O₆Pb₃Sn (R3̄, no. 148), under uniaxial strain of +2% in the [112̄0] direction, other dimensions fixed; r2SCAN+rVV10; calculated band gap E_g 1.1 eV
GeNi₃ (I4/mmm, no. 139); r²SCAN; calculated band gap E_g 0.0 eV
CaIr₂Zr₂ (I4/mmm, no. 139), -1.5% isotropic strain within the (001) plane; HSE06; calculated band gap E_g 0.0 eV
cobalt phosphosulfide (Pmn2₁, no. 31), uniaxial strain ε = -1% along [100]; HSE06; calculated band gap E_g 1.1 eV; vs measured: unstrained CoPS (pyrite-type derivative, tetragonal): band gap 0.4 eV (298 K)
ordered CdS₀.₂₅Se₀.₇₅ (Pm, no. 6), -0.8% isotropic strain within the (001) plane; LDA; calculated band gap E_g 0.5 eV
ordered K₀.₅Na₀.₅GaSi (P4mm, no. 99), using the KNaAl₂Si₂ cell parameters; HSEsol; calculated band gap E_g 0.0 eV
VSeTe (P3m1); HSE06; calculated band gap E_g 0.0 eV
GeHgNa₂SSe₃ (Cm, no. 8); HSE06; calculated band gap E_g 1.4 eV